First-principles data

PtIn2SnO6 (R3, No. 146)
functional: MGGAC
remark: doubtful: the average over energy may be far from the value at the Fermi level itself, and can even change the other way
DOS near E_F (about ±0.2 eV): 0.435 states/eV per atom

MgBeSnPbAs4 (P1, No. 1)
functional: PBEsol+D3(BJ)
remark: doubtful: so small a gap may close between the k-points
calculated energy band gap: 0.03 eV